Li₇NbO₆ (lithium niobium oxide) in R3, (0001) in-plane biaxial strain of +1% / r2SCAN (remark: doubtful) / electron effective mass: 2.81 m_e
ordered Mg₀.₃₇₅Cd₀.₃₇₅Zn₀.₂₅O in Pmm2 / PBE / electron effective mass: 0.19 m_e
Nb3N5 in Cmcm, +3.6% uniaxial strain along [100], other dimensions held / PBE / electron effective mass: 0.42 m_e
ordered Cd₀.₅Zn₀.₅S in Ima2, (100) in-plane biaxial strain of -4.5% / r2SCAN / electron effective mass: 0.18 m_e
GeO in Cmc21, at 2 GPa / rev-vdW-DF2 / electron effective mass: 0.35 m_e
GaBN₂ in P6̄2m / GLLB-SC / electron effective mass: 0.51 m_e
SnSi2O6 in C222 / r2SCAN / electron effective mass: 0.62 m_e
ordered W₀.₇₅Mo₀.₂₅S₂ in P6̄m2, under biaxial strain of +2.4% in the (0001) plane, other dimensions fixed / GFN1-xTB (tight binding) / electron effective mass: 0.80 m_e
Hf2PtNiSn2 in R3m / PBEsol / electron effective mass: 0.77 m_e
AgZn2GaO4 in P2/m, +2.4% uniaxial strain along [001] / LDA / electron effective mass: 0.39 m_e
Li₈ZrO₆ (lithium zirconium oxide) in R3̄, external pressure of 9 GPa / PBE (remark: doubtful) / electron effective mass: 1.88 m_e
ordered In₀.₅Ga₀.₅Se, 2D slab / PBEsol / electron effective mass: 0.15 m_e
ordered Sn₀.₅Ge₀.₅S₀.₅Se₀.₅ in Pm, under biaxial strain of +2% in the (001) plane, other dimensions fixed / PBEsol / electron effective mass: 0.37 m_e
lithium bismuthate (LiBiO₃) in C2/m / mBJ / electron effective mass: 0.58 m_e
ordered SnSe₁.₂₅S₀.₇₅ in Cm, uniaxial [100] strain of -0.5% / PBE / electron effective mass: 0.33 m_e
Y₂HfZrO₇ (yttrium hafnium zirconium oxide) in Cm / PBE / electron effective mass: 0.50 m_e
ordered TlBr₀.₅Cl₀.₅ in P4/mmm / optB88-vdW / electron effective mass: 0.26 m_e
ordered CuGa₀.₅Al₀.₅O₂ in Pnnm, under biaxial strain of -4.5% in the (001) plane, other dimensions fixed / TASK / electron effective mass: 0.71 m_e
Sr₃ZrTi₂O₉ (strontium zirconium titanium oxide) in P3̄m1, uniaxial [0001] strain of -1.5% / LDA / electron effective mass: 0.55 m_e
magnesium sulfide (MgS) in P6₃mc, (0001) in-plane biaxial strain of +3% / PBEsol / electron effective mass: 0.25 m_e
Ge₂Y₂Te₅ in P3̄m1 / LDA / electron effective mass: 0.17 m_e
Ce₂SnO₆ (cerium tin oxide) in P3̄m1 / PBEsol (remark: doubtful) / electron effective mass: 2.33 m_e
Na2P2Te3S3 in Cm / PBE / electron effective mass: 1.10 m_e
KLaZr₂O₆ (potassium lanthanum zirconium oxide) in Pmm2 / PBE / electron effective mass: 0.85 m_e
ZnCr2O4 in I41/amd / PBE / electron effective mass: 0.93 m_e
SnGeSi4N8 in Pm / PBE / electron effective mass: 0.44 m_e
ordered PbZr₀.₅Ti₀.₅O₃ in Pmm2 / PBEsol (remark: doubtful) / electron effective mass: 1.00 m_e
Ba2LaTaO6 in C2/m, +1% biaxial strain in the (001) plane / RPBE (remark: doubtful) / electron effective mass: 0.79 m_e
scandium phosphate (ScPO₄) in I4̄ / PBE (remark: doubtful) / electron effective mass: 5.98 m_e
8H-ZnS in P63mc / PBEsol / electron effective mass: 0.17 m_e [expt.: ZnS (phase not stated): electron mass 0.28 m_e (300 K)]
15R-silicon carbide, (0001) in-plane biaxial strain of +1% / AM05 / electron effective mass: 0.34 m_e [expt.: unstrained SiC (15R, R3m): electron mass 1 m_e]
Mg₂Pb₃Se₅ (magnesium lead selenide) in I4/mmm, uniaxial [100] strain of +0.8% / optB88-vdW / electron effective mass: 0.21 m_e